Calculated properties

| crystal | space group | case | method | remark | result |
|---|---|---|---|---|---|
| amorphous SiO$_2$ surface with 4.1 OH groups per nm² | - | band of the antisymmetric deformation of CH3 bonded to O (4 modes per cell) at the reacting site after the step O-H* + Si(nPr)(OMe)3 → O-Si(nPr)(OMe)2* + MeOH, computational cell 1.5 nm² in area | PBEsol | such values missed their lab check in r2SCAN+rVV10; one small patch, and a learned potential made the glass; the product may have lower forms | harmonic wavenumber (intensity-weighted mean) 1430 cm-1 |
| monoclinic InGaZnO$_4$ | P2/m | Al–vacancy defect pair (Al$_{Ga}$–V$_{O}$), Ga and Zn ordered in rows, charge +2, C1 symmetry, local vibrational mode: the 2nd highest of 4 | RPBE at r²SCAN's lattice | its lab check passed, but had no case like this; the structure may be metastable in r2SCAN | harmonic wavenumber 773 cm-1 |
| clean p(2×2)-reconstructed Si(100) surface with asymmetric dimers | - | band of the rock of CH3 bonded to Si (mixed with the antisymmetric Si-C stretch of CH3 bonded to Si; the 3rd highest in wavenumber of 3 such; 2 modes per cell) at the reacting site after the step SiMe3(NMe2) → SiMe3* + NMe2*, computational cell 1.2 nm² in area | r²SCAN+rVV10 | the product may have lower forms | harmonic wavenumber (intensity-weighted mean) 696 cm-1; harmonic wavenumber with D in place of H 541 cm-1 |
| monoclinic HfO$_2$ | - | N–Y defect pair (N$_{O}$–Y$_{Hf}$), charge +4, at a 3-fold site of O, C1 symmetry, local vibrational mode: the 2nd highest of 3, mainly a stretch of O-N | PBEsol at r²SCAN's lattice | its lab check passed, but had no case like this | harmonic wavenumber 1158 cm-1 |
| H-terminated Ge(100)-(2×1) (one H per dimer atom) | - | band of the skeletal bend at N bonded to two C and Hf (mixed with the skeletal bend at Hf bonded to Ge and three N; N-C stretch of CH3 bonded to N; the highest in wavenumber of 3 such; one mode per cell) at the reacting site after the step Ge-H* + Hf(NEtMe)4 → Ge-Hf(NEtMe)3* + HNEtMe, computational cell 1.3 nm² in area | rev-vdW-DF2 | the product may have lower forms | harmonic wavenumber 1113 cm-1 |
| β-Si$_3$N$_4$(0001) with surface densities of 6.0 nm⁻² for NH$_2$ and 6.0 nm⁻² for NH | - | band of the symmetric N-H stretch of weakly hydrogen-bonded NH2 bonded to Si (the lower in wavenumber of 2 such; 2 modes per cell) at the reacting site after the step N-H* + MoCl5 → N-MoCl4* + HCl, computational cell 1.5 nm² in area | r²SCAN+rVV10 | such values missed their lab check in r2SCAN+rVV10; the product may have lower forms | harmonic wavenumber (intensity-weighted mean) 3448 cm-1; harmonic wavenumber with D in place of H 2500 cm-1 |
| 3C-SiC | F-43m | C on Si's site, 3C polytype, charge 0, Td symmetry, local vibrational mode: the highest of 2, mostly of atoms other than the defect's C, in a phonon gap | r2SCAN | its lab check passed, but had no case like this | harmonic wavenumber 709 cm-1 |